Computed values

PBEsol run on Zn3CdS3Se in Cm, monoclinic, phosphorus replacing sulfur (site 2 of 6), 16.7% P finished: computed widest gap in the density of states around EF = 0.684 eV, computed highest occupied to lowest unoccupied eigenvalue gap = 0.000 eV
PBEsol run on MgCd2S3 in P3m1, trigonal, neutral sulfur vacancy (next to 1 Cd and 3 Mg), 24-atom cell finished: computed widest gap in the density of states around EF = 1.507 eV, computed highest occupied to lowest unoccupied eigenvalue gap = 1.507 eV
HSE03 run on Mg2SnGeO6 in R3, Al substituting for Ge, 1 in 4 finished: computed widest gap in the density of states around EF = 4.176 eV, computed highest occupied to lowest unoccupied eigenvalue gap = 0.000 eV, total spin magnetic moment of the cell = 1 Bohr magnetons, largest local magnetic moment (spin contribution) = 0.143 Bohr magnetons
LDA run on BN in Cmc21, under +1.6% of biaxial strain in the (11-20) plane finished: computed widest gap in the density of states around EF = 5.011 eV, computed highest occupied to lowest unoccupied eigenvalue gap = 5.011 eV; vs experiment: unstrained BN (hexagonal, P63/mmc): band gap = 6.4 eV (approximate)